[PBEsol] KScHf2O6 (potassium scandium hafnium oxide) (space group Amm2) (remark: doubtful): effective mass of electrons = 1.86 m₀
[PBEsol] GeO8Sn3 (space group C2/m), ε_[100] = -3%, uniaxial: effective mass of electrons = 0.17 m₀
[PBEsol] MgZn5O6 (space group C222), +3% uniaxial strain along [001], other dimensions held: effective mass of electrons = 0.17 m₀
[PBEsol] LiAg3O2 (lithium silver oxide) (space group Ibam): effective mass of electrons = 1.69 m₀
[PBEsol] BST50 (space group Amm2): effective mass of electrons = 0.62 m₀
[PBEsol] zirconium disulfide (space group P2_1/c), +1.6% equibiaxial strain in (010), other strain components zero: effective mass of electrons = 0.57 m₀
[PBEsol] InGa5P6 (indium gallium phosphide) (space group P3m1): effective mass of electrons = 0.18 m₀
[PBE] LaNbO8Si2 (space group I-4m2), biaxially strained by +2.4% in the (100) plane (remark: doubtful: the k-points may have missed a band edge, or a crossing of bands): effective mass of electrons = 2.63 m₀
[r2SCAN] Ba3SrTi2O8 (space group Amm2) (remark: doubtful): effective mass of electrons = 0.70 m₀
[RPBE] Mg2TiGeO6 (space group R3), +3.6% biaxial strain in the (0001) plane (remark: doubtful): effective mass of electrons = 1.16 m₀
[PBEsol] YGaN2 (space group P3m1), on the lattice of InGaN2: effective mass of electrons = 0.18 m₀
[PBEsol] CdZn2In2O6 (cadmium zinc indium oxide) (space group R3m) (remark: doubtful: the gap is so narrow that the bands may be inverted): effective mass of electrons = 0.09 m₀